According to r2SCAN, CoGeLa [No. 62] has a magnetization M of 0.0 μB per atom.
According to r2SCAN, AgBa<sub>5</sub>Pd [No. 11] has a magnetization M of 0.0 μB per atom.